Calculated properties

## orthorhombic Ba$_2$CdBiAs (Cmc2$_1$, no. 36)
r2SCAN meta-GGA results
average bond length from As to its 2 closest atoms: 2.806 Å